compound & space group & case & method & result \\
\hline
Cd2Mg3ZnS6 & Pm & - & PBEsol & harmonic average of the effective mass of holes over crystal directions 0.518 m0; ΔE_mix vs. R3m CdZn2S3 and R3m CdMg2S3 4.096 meV atom⁻¹ \\
Rb2TeBr4I2 & I4/m & neutral tellurium-on-iodine antisite, 36-atom supercell, referenced to the pure elements & SevenNet-l3i5 (machine-learned potential) & defect formation enthalpy ΔHf 1.23 eV \\
HfZrRuCo & F-43m & - & PET-OMat-S (machine-learned potential) & G_Hill 63.30 GPa; Young's modulus (Voigt–Reuss–Hill average) 168.3 GPa; elastic stiffness c11 257.7 GPa; elastic stiffness c12 117.7 GPa; elastic stiffness c44 59.17 GPa; polycrystalline Poisson's ratio ν (Hill average) 0.329 \\
MgCd5Te6 & P-4m2 & - & HSE06 & theoretical largest eigenvalue gap in the neighborhood of the Fermi level 1.740 eV; theoretical occupied-unoccupied gap 1.740 eV \\